Q: What does r²SCAN give for antipolar Hf0.5Zr0.5O2 (orthorhombic, Pbca, No. 61) with site occupancies of 6.25% Ta (cation) and 3.12% N (anion) (zero external stress, random alloy modelled by one Hf15Zr15Ta2O62N2 SQS) (remark: not checked against measurements)?
A: The energy relative to the polar Pca21 phase is -10.7 meV per formula unit.

Q: What does HSE06 on r²SCAN+rVV10 geometries give for non-polar orthorhombic (Pbcn) HfO2 with Y on 12.5% of the cation sites, Ge on 6.25% of the cation sites and compensating vacancies on 3.12% of the O sites (stress-free, one quasi-random Hf26Y4Ge2O62 cell) (remark: not checked against measurements)?
A: The energy relative to the polar Pca21 phase is 60.3 meV per formula unit.

Task: estimate the r²SCAN+rVV10 result for P21/c ZrO2 with 18.8% of the cations replaced by Lu, charge-balanced by O vacancies at 4.69% site concentration (zero external stress, random alloy modelled by one Zr26Lu6O61 SQS) (remark: not checked against measurements; the polar phase is strongly distorted; the monoclinic phase is strongly distorted).
Answer: energy relative to the polar Pca21 phase -15.5 meV per formula unit

Q: What does HSE06 on r²SCAN+rVV10 geometries give for non-polar orthorhombic (Pbcn) HfO2 with Al on 6.25% of the cation sites and F on 3.12% of the anion sites (stress-free, one quasi-random Hf30Al2O62F2 cell) (remark: not checked against measurements)?
A: The energy relative to the polar Pca21 phase is -23.7 meV per formula unit.

Task: estimate the r²SCAN result for non-polar orthorhombic (Pbcn) HfO2 with Zr on 25% of the cation sites, with the dopants filling adjacent cation planes in turn, normal to the polar phase's c axis (fully relaxed Hf24Zr8O64 supercell) (remark: not checked against measurements).
Answer: energy relative to the polar Pca21 phase 33.4 meV per formula unit

Task: estimate the r²SCAN result for tetragonal (P42/nmc) HfO2 doped with 3.12 at.% C (cation basis) (zero external stress, random alloy modelled by one Hf31CO64 SQS) (remark: the same calculation in r2SCAN+rVV10 missed its lab check; the tetragonal cell is distorted, and is tetragonal only on average).
Answer: energy relative to the polar Pca21 phase 52.3 meV per formula unit

Q: What does GGA-PBEsol give for HfO2 + 12.5 at.% Bi (cation basis), orthorhombic Pbca, antipolar, with 3.12% of O sites empty to balance the dopant charge (zero external stress, random alloy modelled by one Hf28Bi4O62 SQS) (remark: not checked against measurements)?
A: The energy relative to the polar Pca21 phase is 0.5 meV per formula unit.

Task: estimate the r²SCAN+rVV10 result for tetragonal (P42/nmc) Hf0.5Zr0.5O2 with uncompensated O vacancies on 3.12% of the O sites (zero external stress, random alloy modelled by one Hf16Zr16O62 SQS) (remark: this method missed its lab check).
Answer: energy relative to the polar Pca21 phase 43.5 meV per formula unit

Task: estimate the HSE06 on r²SCAN+rVV10 geometries result for Co-doped tetragonal (P42/nmc) Hf0.5Zr0.5O2 with Co on 3.12% of cation sites and compensating vacancies on 1.56% of O sites (zero external stress, random alloy modelled by one Zr16Hf15CoO63 SQS) (remark: the same calculation in r2SCAN+rVV10 missed its lab check).
Answer: energy relative to the polar Pca21 phase 38.3 meV per formula unit

Q: What does HSE06 on r²SCAN+rVV10 geometries give for oxygen-deficient antipolar Pbca ZrO2 with cation fractions of 6.25% Y and 3.12% Ti compensated by vacancies at 1.56% of the oxygen positions (zero external stress, random alloy modelled by one Zr29Y2TiO63 SQS) (remark: not checked against measurements)?
A: The energy relative to the polar Pca21 phase is -5.4 meV per formula unit.

Task: estimate the HSE06 on r²SCAN+rVV10 geometries result for P21/c monoclinic ZrO2 with 12.5% La and 6.25% Ge cation-site substitution and 3.12% compensating O-site vacancies (zero external stress, random alloy modelled by one Zr26La4Ge2O62 SQS) (remark: not checked against measurements; the polar phase is strongly distorted; a more distorted form of the stress-free polar phase is lower).
Answer: energy relative to the polar Pca21 phase -8.3 meV per formula unit

Task: estimate the r²SCAN+rVV10 result for La/Nb co-doped orthorhombic Pbcn HfO2 with 6.25% La and 6.25% Nb on the cation sites (zero external stress, random alloy modelled by one Hf28La2Nb2O64 SQS) (remark: not checked against measurements).
Answer: energy relative to the polar Pca21 phase 49.3 meV per formula unit

Q: What does r²SCAN give for Hf0.5Zr0.5O2 + 6.25 at.% Er (cation basis), orthorhombic Pbca, antipolar, with 1.56% of O sites empty to balance the dopant charge (zero external stress, random alloy modelled by one Hf15Zr15Er2O63 SQS) (remark: not checked against measurements)?
A: The energy relative to the polar Pca21 phase is -9.7 meV per formula unit.

Task: estimate the r²SCAN+rVV10 result for Fe-doped tetragonal (P42/nmc) ZrO2 with Fe on 6.25% of cation sites and compensating vacancies on 1.56% of O sites (zero external stress, random alloy modelled by one Zr30Fe2O63 SQS) (remark: this method missed its lab check).
Answer: energy relative to the polar Pca21 phase 5.9 meV per formula unit

Q: What does r²SCAN give for oxygen-deficient, yttrium-doped HfO2 in the tetragonal P42/nmc structure (compensating vacancies on 1.56% of O sites, dopants on 6.25% of cation sites and filling one by one the adjacent cation layers stacked along b of the polar cell) (fully relaxed Hf30Y2O63 supercell) (remark: the same calculation in r2SCAN+rVV10 missed its lab check; the tetragonal cell is distorted, and is tetragonal only on average)?
A: The energy relative to the polar Pca21 phase is 46.9 meV per formula unit.

Task: estimate the r²SCAN result for cerium-alloyed ZrO2 in the tetragonal P42/nmc structure with the solute occupying 12.5% of cation positions and filling one by one the adjacent cation layers stacked along the a axis of the polar cell (fully relaxed Zr28Ce4O64 supercell) (remark: the same calculation in r2SCAN+rVV10 missed its lab check).
Answer: energy relative to the polar Pca21 phase 15.1 meV per formula unit

Task: estimate the r²SCAN+rVV10 result for vanadium- and nitrogen-doped HfO2 in the nonpolar Pbcn o-phase (12.5% of cation sites and 6.25% of anion sites, respectively) (zero external stress, random alloy modelled by one Hf28V4O60N4 SQS) (remark: not checked against measurements).
Answer: energy relative to the polar Pca21 phase 21.9 meV per formula unit

Task: estimate the HSE06 on r²SCAN+rVV10 geometries result for oxygen-deficient antipolar Pbca ZrO2 with cation fractions of 12.5% Al and 6.25% Si compensated by vacancies at 3.12% of the oxygen positions (zero external stress, random alloy modelled by one Zr26Al4Si2O62 SQS) (remark: not checked against measurements; the polar phase is strongly distorted).
Answer: energy relative to the polar Pca21 phase -26.6 meV per formula unit

Q: What does r²SCAN give for Hf0.5Zr0.5O2 + 9.38 at.% Cd (cation basis), orthorhombic Pbca, antipolar, with 4.69% of O sites empty to balance the dopant charge (zero external stress, random alloy modelled by one Zr15Hf14Cd3O61 SQS) (remark: not checked against measurements; the polar phase is strongly distorted; a more distorted form of the stress-free polar phase is lower)?
A: The energy relative to the polar Pca21 phase is -22.8 meV per formula unit.

Q: What does r²SCAN give for antipolar orthorhombic (Pbca) ZrO2 with Sb on 6.25% of the cation sites and compensating vacancies on 1.56% of the O sites (stress-free, one quasi-random Zr30Sb2O63 cell) (remark: not checked against measurements)?
A: The energy relative to the polar Pca21 phase is 1.5 meV per formula unit.

Task: estimate the HSE06 on r²SCAN+rVV10 geometries result for oxygen-deficient m-ZrO2, S.G. P21/c, 4.69% of the oxygen sublattice vacant without charge compensation (fully relaxed Zr32O61 supercell) (remark: not checked against measurements).
Answer: energy relative to the polar Pca21 phase -51.5 meV per formula unit

Task: estimate the r²SCAN+rVV10 result for oxygen-deficient antipolar Pbca Hf0.5Zr0.5O2 with cation fractions of 12.5% La and 6.25% Si compensated by vacancies at 3.12% of the oxygen positions (zero external stress, random alloy modelled by one Hf13Zr13La4Si2O62 SQS) (remark: not checked against measurements).
Answer: energy relative to the polar Pca21 phase -2.5 meV per formula unit

Task: estimate the r²SCAN result for antipolar orthorhombic Pbca HfO2 with a titanium cation fraction of 18.8% (zero external stress, random alloy modelled by one Hf26Ti6O64 SQS) (remark: not checked against measurements).
Answer: energy relative to the polar Pca21 phase -3.9 meV per formula unit

Task: estimate the r²SCAN+rVV10 result for monoclinic (P21/c) ZrO2 with Y on 12.5% of the cation sites and compensating vacancies on 3.12% of the O sites, with the dopants clustered on neighbouring sites (fully relaxed Zr28Y4O62 supercell) (remark: not checked against measurements; the polar phase is strongly distorted).
Answer: energy relative to the polar Pca21 phase -14.3 meV per formula unit